Calculated properties

According to RPBE//r2SCAN+rVV10, the etch step (*Si)(*SiH)2SiH + H2(g) → (*Si)(*SiH)SiH2 + *SiH2 (H2 breaking the Si-Si chain bond) on Si(110), with one H on each top Si atom (1.25 nm² cell) (remark: r2SCAN+rVV10 missed its lab check on barriers) has an activation barrier (from the adsorbed state) of 3.02 eV, a transition-state energy (relative to the separated reactants) of 3.04 eV and a reverse barrier of 1.89 eV. At the HSE06-D3(BJ)//r2SCAN+rVV10 level, the reaction O-HfI3* + H2O + H2O → O-HfI2(OH)* + HI + H2O (co-reactant's ligand exchange; following O-H* + HfI4 → O-HfI3* + HI; the grafted Hf is bonded to one O and one OH of the surface) on α-cristobalite SiO2(101) with 4.9 Q3 silanols (single Si-OH) per nm² (1.63 nm² supercell) (remark: r2SCAN+rVV10 missed its lab check on barriers; the saddle covers only part of the step; the saddle may be that of another motion) shows an activation barrier (from the adsorbed state) of 1.04 eV, a transition-state energy (relative to the separated reactants) of -0.70 eV and an overall barrier (largest rise from any state to a later one, desorption included) of 1.98 eV. According to ωB97M-V//r2SCAN+rVV10, the reaction B2H6(g) → BH3* + BH3(g) (dissociative adsorption) at the two atoms of one dimer (bare Ge and bare Ge) on otherwise H-covered Si(001)-2×1 (2.36 nm² cell) (remark: r2SCAN+rVV10 missed its lab check on barriers; the products lie above the transition state; the saddle covers only part of the step) has an activation barrier (from the adsorbed state) of 0.64 eV, a transition-state energy (relative to the separated reactants) of 0.22 eV and an overall barrier (largest rise from any state to a later one, desorption included) of 0.80 eV. At the HSE06-D3(BJ)//r2SCAN+rVV10 level, the reaction N-Zr(C5H5)(NMe2)2* + NH3 → N-Zr(C5H5)(NH2)(NMe2)* + HNMe2 (co-reactant's ligand exchange; following N-H* + ZrCp(NMe2)3 → N-Zr(C5H5)(NMe2)2* + HNMe2; the grafted Zr is bonded to one NH of the surface) on NH2/NH-terminated β-Si3N4(0001) (6.0 NH2 nm⁻², 6.0 NH nm⁻²) (1.50 nm² supercell) (remark: r2SCAN+rVV10 missed its lab check on barriers) shows an activation barrier (from the adsorbed state) of 0.77 eV, a transition-state energy (relative to the separated reactants) of 0.45 eV, a reverse barrier (from the adsorbed products) of 0.35 eV and an overall barrier (largest rise from any state to a later one, desorption included) of 0.77 eV. At the r2SCAN+rVV10 level, the reaction Mo(C6H6)2 → Mo(C6H6)* + C6H6* at a full inhibitor layer of acetic acid (bound by AcOH → C2H3O2* + ½ H2; 7.4 per nm²) on bare W(110) (1.48 nm² cell) (remark: not checked against measurements; a surface atom is drawn up, over an unknown barrier; from a constrained structure, not a true saddle; includes a rearrangement of the surface; its electronic state is in doubt; the inhibitors move aside, over an unknown barrier) shows an activation barrier (from the adsorbed state) of 9.78 eV. According to rev-vdW-DF2//r2SCAN+rVV10, the reaction SiH2Cl2(g) → SiHCl2* + H* (dissociative adsorption) at the two atoms of one dimer (bare Si and bare Si) on clean Si(001)-2×1, with one Ga atom just under the site (2.36 nm² cell) (remark: r2SCAN+rVV10 missed its lab check on barriers) has an activation barrier (from the adsorbed state) of 0.21 eV, a transition-state energy (relative to the separated reactants) of -0.11 eV, a reverse barrier of 2.12 eV and an overall barrier (largest rise from any state to a later one) of 0.21 eV. At the HSE06-D3(BJ)//r2SCAN+rVV10 level, the reaction SiH4(g) → SiH3* + H* (dissociative adsorption; SiH3 goes to the P atom and H to the In atom) at two bonded surface atoms (bare In and bare P) on clean InP(110) surface (cell area 1.47 nm²) (remark: r2SCAN+rVV10 missed its lab check on barriers) shows an activation barrier (from the adsorbed state) of 1.20 eV, a transition-state energy (relative to the separated reactants) of 0.75 eV, a reverse barrier of 1.64 eV and an overall barrier (largest rise from any state to a later one) of 1.20 eV. At the RPBE//r2SCAN+rVV10 level, the reaction CH4(g) → CH3* + H* (dissociative adsorption; CH3 goes to the Ga adatom and H to the N rest atom) at an adatom and the nearest rest atom (bare Ga and bare N) on Ga-adatom-stabilized clean GaN(000-1)-(2×2) surface (1.05 nm² supercell) (remark: r2SCAN+rVV10 missed its lab check on barriers) shows an activation barrier (from the adsorbed state) of 1.15 eV, a transition-state energy (relative to the separated reactants) of 1.23 eV, a reverse barrier of 3.35 eV and an overall barrier (largest rise from any state to a later one) of 1.23 eV. At the r2SCAN+rVV10 level, the reaction O-H* + MoO2Br2 → O-MoO2Br* + HBr on amorphous HfO2 surface bearing 6.7 OH groups per nm² (surface cell area 1.19 nm²) (remark: this method missed its lab check on barriers; one patch of a glass that a learned potential made) shows an activation barrier (from the adsorbed state) of 0.88 eV and a transition-state energy (relative to the separated reactants) of -1.13 eV. At the HSE06-D3(BJ)//r2SCAN+rVV10 level, the reaction CH3* + H* → CH2* + H2(g) (elimination from an adsorbed fragment; the group's H leaves with the other site's H, and its C atom bonds to that site) at two neighbouring atoms of a step's edge (Si-CH3 and Si-H) on 4H-polytype SiC, (000-1) surface with bilayer steps, remaining dangling bonds terminated by H (2.62 nm² supercell) (remark: not checked against measurements) shows an activation barrier of 4.02 eV and a reverse barrier (from the adsorbed products) of 1.27 eV. According to rev-vdW-DF2//r2SCAN+rVV10, the reaction O-H* + RuO4 → O-RuO3(OH)* on amorphous WO3 with 4.1 OH per nm² (a model of tungsten's native oxide) (1.46 nm² cell) (remark: r2SCAN+rVV10 missed its lab check on barriers; a lower path may exist; one patch of a glass that a learned potential made) has an activation barrier (from the adsorbed state) of 1.18 eV and a transition-state energy (relative to the separated reactants) of 0.68 eV. According to RPBE//r2SCAN+rVV10, the reaction pyridine → C5H4N* + H* (by C-H scission) on bare C54-TiSi2(001) (1.57 nm² cell) (remark: r2SCAN+rVV10 missed its lab check on barriers; other bonds change too; the slab has a lower form) has an activation barrier (from the adsorbed state) of 0.24 eV and a transition-state energy (relative to the separated reactants) of 0.10 eV. At the rev-vdW-DF2//r2SCAN+rVV10 level, the reaction O-H* + SiH3(NiPr2) → O-SiH3* + HNiPr2 (first ligand exchange) on Ge(100)-2×1 covered by OH and H (one each per dimer), same-side OH arrangement along the dimer row (1.28 nm² supercell) (remark: r2SCAN+rVV10 missed its lab check on barriers; a higher saddle may lie on the way) shows an activation barrier (from the adsorbed state) of 0.43 eV and a transition-state energy (relative to the separated reactants) of -0.26 eV. According to r2SCAN+rVV10, the reaction O-H* + MoO2Br2 → O-MoO2Br* + HBr on amorphous Ta2O5 surface bearing 4.7 OH groups per nm² (surface cell area 1.27 nm²) (remark: this method missed its lab check on barriers; a lower path may exist; includes a surface proton's move; one patch of a glass that a learned potential made; the slab has a lower form) has an activation barrier (from the adsorbed state) of 0.58 eV. According to ωB97M-V//r2SCAN+rVV10, the reaction O-H* + Ru(EtCp)(NC4H4) → O-Ru(NC4H4)* + EtCpH (Ru(EtCp)(NC4H4) = (ethylcyclopentadienyl)(pyrrolyl)ruthenium) on amorphous Al2O3 surface bearing 7.2 OH groups per nm² (surface cell area 1.11 nm²) (remark: r2SCAN+rVV10 missed its lab check on barriers; a lower path may exist; one patch of a glass that a learned potential made; the slab has a lower form) has an activation barrier (from the adsorbed state) of 2.83 eV and a transition-state energy (relative to the separated reactants) of 0.74 eV. According to optB88-vdW//r2SCAN+rVV10, the reaction Mo(cht)(CO)3 → Mo(cht)(CO)2* + CO* (Mo(cht)(CO)3 = tricarbonyl(cycloheptatriene)molybdenum) on bare Pt(111) (1.07 nm² cell) (remark: r2SCAN+rVV10 missed its lab check on barriers; a lower, reacted state exists; crowded by its periodic images; its electronic state is in doubt; the adsorbed molecule has a nearly broken bond) has an activation barrier (from the adsorbed state) of 0.59 eV.